Formula; Symmetry; Case; Functional; Remark; Result
polar orthorhombic (Pca21) ZrO2; -; (101) film at +3% biaxial strain, single domain, axis 1 the long one and 3 along the polarization as counted from fluorite; DFT-LDA; not checked against measurements; "stiffness matrix element C11 303 GPa; stiffness matrix element C22 383 GPa; stiffness matrix element C33 365 GPa; stiffness matrix element C23 115 GPa; stiffness matrix element C13 87 GPa; stiffness matrix element C12 95 GPa"
α-cristobalite SiO2 (101) with silanol number α_OH = 4.9 nm⁻² (single silanols); -; "C atom (in C8H13HfO; bonded to 3 H and O) of the adsorbed product of the step O-H* + Hf(MeCp)2Me(OMe) → O-Hf(MeCp)Me(OMe)* + MeCpH, adsorbate coverage of 0.61 per nm²"; PBEsol ΔSCF on r2SCAN+rVV10 geometries; "not checked against measurements; the product may have lower forms"; core-level C 1s binding-energy shift (relative to C bonded to 3 H and O in gaseous Hf(MeCp)2Me(OMe)) 0.13 eV
amorphous InGaZnO4 of low density (4.75 g/cm³); -; "O atom (bonded to 2 In, 1 Ga and 1 Zn; 3.10 Å from the defect) at an O vacancy holding one H (charge +1; as H on metal; the missing O was bonded to 2 Ga and 1 Zn; nearest metals Zn at 2.0 Å, Ga at 2.5 Å, Ga at 3.3 Å, In at 3.6 Å and In at 3.7 Å)"; r²SCAN; "such values missed their lab check; a learned potential made the glass; includes a lasting rearrangement of the glass; the sign means little, as η is near 1"; "¹⁷O quadrupolar coupling constant C_Q 3.32 MHz; electric-field-gradient (EFG) asymmetry η 0.96"
clean (100) facet of TiN; -; ordered monolayer of the amine C6H7N (R-NH2 → RNH2*, R = phenyl), 3.74 molecules/nm², 1 per cell; rev-vdW-DF2; -; "average number of bonds to the surface 1 per molecule; distance from the adsorbed molecule's N to the surface Ti it is bonded to 2.35 angstrom"
a-InGaZnO (In:Ga:Zn = 3:1:1); -; "O atom (bonded to 3 In and 1 Ga; 2.52 Å from the defect) at interstitial H (charge +1; as a hydroxyl; nearest metals In at 2.5 Å, Ga at 2.6 Å, In at 2.7 Å, In at 2.7 Å and In at 2.8 Å)"; LAK on r2SCAN geometries; "such values missed their lab check; a learned potential made the glass"; ¹⁷O quadrupolar coupling constant C_Q -2.93 MHz
gaseous ZnCl2(AsH3); -; name: (arsine)dichlorozinc; ωB97M-V//ωB97X-D3(BJ); -; anion relaxation energy (E_relaxed − E_neutral geometry) -0.83 eV
CH3O adsorbate on Ir(211); -; -; r2SCAN+rVV10//rev-vdW-DF2; the same calculation in rev-vdW-DF2 missed its lab check; formation energy referenced to gas-phase CH4, H2O and H2 0.21 eV
gallium arsenide; F-43m, #216; compressed along the [111] axis, cell otherwise free to relax; r²SCAN; -; "d(Ga–As) of the most stretched bond at compressive strain ε_c = 0% 2.455 angstrom; d(Ga–As) of the most stretched bond at compressive strain ε_c = 0.8% 2.453 angstrom; d(Ga–As) of the most stretched bond at compressive strain ε_c = 2% 2.451 angstrom; d(Ga–As) of the most stretched bond at compressive strain ε_c = 4% 2.447 angstrom; d(Ga–As) of the most stretched bond at compressive strain ε_c = 6% 2.445 angstrom; d(Ga–As) of the most stretched bond at compressive strain ε_c = 8% 2.442 angstrom"
rock-salt magnesium oxide; -; B_{Mg} defect, most favourable atomic arrangement for each defect charge; DD-r2SCAN; "the supercell may bias an open shell's anisotropy; not checked against measurements"; "biaxial strain coefficient of the formation energy, (001) plane, tensile strain positive, charge state q = 0 -34 meV/%; minimum ∂E_form/∂ε over orientations, uniaxial tension along [110] with lateral relaxation, charge state 0 -49 meV/%; dE_f/dε for uniaxial stress ∥ [110] (ε > 0 in tension, q = 0, max. over orientations) 17 meV/%"
(111) surface of silicon with one H atop every top-layer Si atom; -; etch step (*Si)3SiH + HF(g) + NH3(g) → (*Si)3SiF + H2(g) + NH3(g) (HF replacing H, with NH3 as the proton's relay), 1.15 nm² supercell; transition-state theory on r2SCAN+rVV10; this method missed its lab check on barriers; "log10 of the surface reaction rate constant in s⁻¹ at 25 °C, from the adsorbed state -1.0; log10 of the surface reaction rate constant in s⁻¹ at 250 °C, from the adsorbed state 4.1; log10 of the surface reaction rate constant in s⁻¹ at 600 °C, from the adsorbed state 6.7"
wz-AlN with a cation-site Gd concentration of 33.3%; -; (0001) monodomain film, in-plane biaxial strain -1%, a single quasi-random Al32Gd16N48 configuration; r²SCAN; the same calculation in r2SCAN+rVV10 missed its lab check; effective d33 of a film clamped by its substrate, along the film normal 6.09 pm/V
Si2N2O; Cmc21; F on O's site next to a vacancy of Si, charge -1, spin 1, about C1 symmetry, nucleus: N with 2 Si at 1.64 to 1.65 Å, 3.1 Å from the atom with the most spin; DD-PBE0 on HSE06 geometries; -; "¹⁴N Fermi contact hyperfine constant 21.0 MHz; dipolar hyperfine coupling T of ¹⁴N (A∥ = A_iso + 2T) 3.08 MHz; ¹⁴N quadrupole coupling constant e²qQ/h -1.71 MHz; spin density integrated over the atom's Voronoi cell 0.133 electrons"
zinc blende Al0.75Sc0.25N with Zn on 2.08% of the cation sites and Si on 2.08% of the cation sites; -; stress-free, one quasi-random Al34Sc12SiZnN48 cell; HSE06 on r2SCAN+rVV10 geometries; not checked against measurements; total energy relative to the wurtzite structure 102.1 meV per formula unit
single Cu adatom on Co(0001) with 0.25 ML Ag substituted into the top layer; -; -; RPBE; the added element's arrangement is assumed; "shortest adatom–Co bond length at the global-minimum site 2.46 angstrom; height h at the preferred adsorption site, above the top atom of the clean surface 1.16 angstrom; q_Bader at the most stable adsorption site -0.02 e; adatom local spin magnetic moment, magnitude, by Hirshfeld analysis at the energetically most favorable site 0.06 Bohr magnetons"
reaction Si(NH2)3(NHSiH3) + H2O2 → SiH3(NH2) + Si(NH2)3(OOH) in aqueous solution; -; undissociated species, c = 1 mol/L, pure H2O as implicit solvent only; ωB97M-V/C-PCM//B3LYP-D4; checked against only a few measurements; reaction Gibbs energy Δ_rG at 25 °C -28.7 kJ/mol
parallel bilayer of HfS2 on GaS with its upper layer shifted 5/6 of the cell's long diagonal from AbbA AbC stacking; -; sites lettered from the bottom, anions in capitals, strained to a common lattice, AbbA BcA is at 1/3; r2SCAN+rVV10; not checked against measurements; "energy difference from the AbbA BcA-stacked bilayer 44.33 meV per unit cell; d_int (distance between the layers' facing atomic planes) 3.454 angstrom; electrostatic potential difference (vacuum above minus vacuum below) -68.8 mV"